Calculated properties

Compound  Symmetry  System  Theory  Remark  Result
amorphous 3:1:2 indium-gallium-zinc oxide  -  O atom (bonded to 1 In and 2 Zn at 1.93 to 2.05 Å), undefected host, quenched structure no. 6  LAK on r²SCAN geometries  such values missed their lab check; a learned potential made the glass  ¹⁷O C_Q 2.69 MHz
bare NiAl (110) substrate  -  surface Ni atom (bonded to 6 Al and 3 Ni, and to Ti of the adsorbate; 0.2 Å below the adsorbate-free surface's top heavy atom) beside intact adsorbed TiF4, adsorption density 1.08 nm⁻²  RPBE ΔSCF on r²SCAN+rVV10 geometries  its lab check passed, but had no case like this  Ni 2p3/2 binding energy (referenced to the Fermi level, calibrated to one measured line) 853.43 eV; Ni 2p3/2 core-level shift with respect to the substrate line 0.56 eV
the first intermediate in the aqueous cleavage of the Zr-O bond of Zr(OH)3-OSi(OH)3 (a cluster model of a silicate of Zr) by F⁻  -  3 further explicit waters, etchant at 1 mol/L, a path on which the metal first binds the new group; at this point: with the bond whole and a new group other than water on the metal  ωB97M-V/SMD//B3LYP-D4  -  bond order (Wiberg) of the Zr–O linkage to the departing fragment 0.66; charge of the central Zr in Knizia's intrinsic atomic orbital scheme 1.74 e; net atomic charge of the leaving O from IAO population analysis -1.00 e; WBI(Zr–F, new bond) 0.60
the reaction MoO(OH)* + H* → MoO* + H2O* on Mo(321)  -  -  rev-vdW-DF2  this method missed its lab check; only an estimate, as no saddle converged  activation energy relative to the separately adsorbed reactants 1.37 eV
GaN  -  nitrogen–gallium divacancy (VN–VGa), charge +1, spin 1/2, about C1 symmetry, nucleus: N with 3 Ga at 1.92 to 1.93 Å, with the most spin  r²SCAN on HSE06 geometries  in a test radical the isotropic part was over 25% off the all-electron value  ¹⁴N isotropic hyperfine coupling constant 59.6 MHz; nitrogen-14 anisotropic hyperfine parameter (A∥ − a)/2 36.0 MHz
bare TiN (100) substrate  -  surface Ti atom (bonded to 5 N, and to N of the adsorbate; 0.2 Å above the adsorbate-free surface's top heavy atom) beside the adsorbed product of the step SiMe3(NMe2) → SiMe3* + NMe2*, adsorption density 0.86 nm⁻²  r²SCAN ΔSCF on r²SCAN+rVV10 geometries  its lab check passed, but had no case like this; its calibration, in a metal, may not carry over; the product may have lower forms  Ti 2p3/2 binding energy (referenced to the Fermi level, calibrated to one measured line) 455.19 eV
amorphous MoO₃ with 4.1 OH/nm² (model of the native oxide on Mo)  -  reaction Hacac → acac* + H* (by O-H scission; Hacac = acetylacetone (enol)), in-plane cell area 1.46 nm²  r²SCAN+rVV10  one patch of a glass that a learned potential made  Bader charge of the reacting Mo atom at the transition state 2.77 e; Bader charge of the reacting H atom at the transition state 0.66 e
amorphous InGaZnO4 (cooled at 3 K/ps)  -  Zn atom (bonded to 4 O and 1 H; to 4 O without the defect; 1.85 Å from the defect) at an O vacancy holding two H (charge 0; as two H on metals; the missing O was bonded to 3 Ga; nearest metals Ga at 1.6 Å, Ga at 2.1 Å, Ga at 2.8 Å, Ga at 2.9 Å and Zn at 3.3 Å)  DFT (r2SCAN)  such values missed their lab check; a learned potential made the glass; includes a lasting rearrangement of the glass; the sign means little, as η is near 1  ⁶⁷Zn quadrupole coupling constant (C_Q) -13.9 MHz; EFG tensor asymmetry 0.95
reaction Al(CH3CH(CH2)CH3)3Cl* → Al(CH3CH(CH2)CH3)2Cl* + CH3CH(CH2)CH3* on Al-terminated θ-CuAl2(001)  -  -  optB88-vdW//rev-vdW-DF2  this method puts whole depositions too far uphill  Δ_rE for separately adsorbed species -0.39 eV
gaseous CoBr(CO)2  -  name: bromodicarbonylcobalt  ωB97M-V without VV10//ωB97X-D3(BJ)  not checked against measurements  static electronic polarizability (α_xx + α_yy + α_zz)/3 12.1 Å³
cubic GaAs  F4̄3m, #216  shear plane (001), shear direction [100], remaining stresses zero  DFT (r2SCAN)  -  Ga-As bond length (most elongated bond of this type) under a shear strain of 17.5% 2.547 angstrom; Ga-As bond length (most elongated bond of this type) under a shear strain of 21% 2.567 angstrom; Ga-As bond length (most elongated bond of this type) under a shear strain of 24.5% 2.583 angstrom; Ga-As bond length (most elongated bond of this type) under a shear strain of 28% 2.596 angstrom; Ga-As bond length (most elongated bond of this type) under a shear strain of 29.9% 2.602 angstrom; Ga-As bond length (most elongated bond of this type) under a shear strain of 31.5% 2.605 angstrom
a-HfO₂ (6.7 OH/nm²)  -  reaction O-H* + HfI4 → O-HfI3* + HI at a full inhibitor layer of butylphosphonic acid (bound by BuPO3H2 + OH* → PC4H10O3* + H2O; 3.3 per nm²), in-plane cell area 1.19 nm²  r²SCAN+rVV10  not checked against measurements; one patch of a glass that a learned potential made  overall reaction energy, separated reactants to separated products -0.59 eV
In dangling bond (backed by two As and one O) with Si in place of the In near the interface of HfO2 on In-terminated InAs(001)  -  0.2 Å into the InAs from interface 1, its upper cation-terminated (001) face against HfO₂  DFT (r2SCAN)  one site in one model; shallow levels aren't counted  stable charge from the valence band maximum to the conduction band minimum of InAs 1 e
substitutional fluorine impurity (F_O) in an amorphous oxide of In and Zn in the atomic ratio 1:1  -  on a host O site, original nearest neighbours Zn (1.86 Å), Zn (1.88 Å) and In (2.07 Å)  HISS  a learned potential made the glass; not checked against measurements; one site in one model  reaction energy for filling the oxygen vacancy with ½F₂ (charge state 0 → +1, Fermi level at the CBM, negative if favorable) -4.07 eV; reaction energy for filling the oxygen vacancy with ½F₂ (charge state +2 → +1, Fermi level at the CBM, negative if favorable) -5.79 eV
butanal adsorbed on Ru(0001), with a quarter layer of O in hcp hollows (2×2)  -  adsorbed without dissociation, 0.99/nm²  r²SCAN+rVV10  -  E_def(surface) 0.16 eV; adsorbate preparation energy 2.13 eV; E_int between the deformed adsorbate and surface -3.71 eV; nonlocal correlation contribution to the adsorption energy (dispersion) -0.60 eV
NHNH adsorbed on Ir(111)  -  -  rev-vdW-DF2  -  shortest interfacial N–Ir bond, adsorbate N to surface Ir 1.98 angstrom; r(N–H) within the adsorbate 1.03 angstrom; N–N bond length in the adsorbate 1.30 angstrom
oxygen vacancy near the interface of a HfO₂/SiO₂ bilayer on (001)-oriented Si₀.₇₅Ge₀.₂₅ strained to the lattice parameter of Si  -  2.6 Å into the amorphous SiO2 from interface 1, the upper (001) face of Si0.75Ge0.25 against SiO2, total charge 0, reaction: among the atoms of Si-Si + H2, a step that breaks H-H and forms Hf-O, Si-H and Si-H  hybrid DFT (HSE06)  one path at one site in one model; a more direct path may be much lower; the reactants have a lower arrangement; not checked against measurements  E_TS − E_IS 1.49 eV
Pca2_1 ZrO₂ (010) slab in vacuum (6 cation layers)  -  polar along c, each face carrying 3 H₂O per 27 Å² surface cell  r²SCAN on r²SCAN+rVV10 geometries  not checked against measurements  E_form from bulk monoclinic P21/c and free molecular H₂O at 0 K -92.0 meV per cation; bulk energy difference ΔE, parent phase minus monoclinic (P21/c) phase 50.0 meV per cation
α-quartz SiO₂  P3₂21, #154  substitutional B on the Si site (BSi), charge -1, C2 symmetry, local vibrational mode: the 2nd highest of 2, in a phonon gap  DFT (r2SCAN)  its lab check passed, but had no case like this; may lie within the host's longitudinal optical band  Δω_harm (¹¹B→¹⁰B at defect B) 28.7 cm-1
H-covered Si(001)-2×1, strained by +3.0% in its plane  -  reaction PH3(g) + H* → PH2* + H2(g) (exchange with a surface group; the two bonds swap partners) at a surface Si atom, 2.51 nm² cell  transition-state theory on r²SCAN+rVV10  not checked against measurements  log10 of the gas-surface reaction rate in s⁻¹ per free site at a reactant gas pressure of 1 Torr and 400 °C -11.3; log10 of the gas-surface reaction rate in s⁻¹ per free site at a reactant gas pressure of 1 Torr and 600 °C -7.9; log10 of the gas-surface reaction rate in s⁻¹ per free site at a reactant gas pressure of 1 Torr and 800 °C -5.8; log10 of the gas-surface reaction rate in s⁻¹ per free site at a reactant gas pressure of 1 Torr and 1000 °C -4.3; log10(k/s⁻¹) from the adsorbed state at 400 °C -3.4
the reaction CH3CHCH2* → CH3CCH2* + H* on Si-terminated tetragonal WSi2(112)  -  -  rev-vdW-DF2  this method missed its lab check  activation barrier relative to the adsorbed reactant 1.24 eV; transition-state energy relative to the gas-phase reactant -0.10 eV
amorphous Si3N4 with 4.3 NH2 and 4.3 NH per nm², carrying the product of Mo(PhEt)2 → Mo(PhEt)* + PhEt  -  H2 adsorbed, surface cell area 1.16 nm², p = 10 Pa  transition-state theory on r²SCAN+rVV10  not checked against measurements; one patch of a glass that a learned potential made; the precursor's own reaction is doubtful; the slab has a lower form  log10 of the equilibrium fractional coverage of the molecular (non-dissociated) precursor state at 250 °C, ignoring its reactions -7.8
wurtzite Al₀.₇₅Sc₀.₂₅N doped with 8.33% B on the cation sites  -  film orientation (0001), 0% biaxial strain, single quasi-random Al₃₂Sc₁₂B₄N₄₈ supercell, mono-domain  DFT-LDA  not checked against measurements  elastic stiffness constant C11 297 GPa; elastic stiffness constant C12 144 GPa; elastic stiffness constant C13 126 GPa; elastic stiffness constant C33 224 GPa; elastic stiffness constant C44 98 GPa
the reactant complex of the gas-phase addition WO2Cl2 + H2O → WO(OH)2Cl2  -  singlet  PBE0-D3(BJ)//ωB97X-D3(BJ)  not checked against measurements  H(298 K) − ΣH(free reactants, 298 K) -37.3 kJ/mol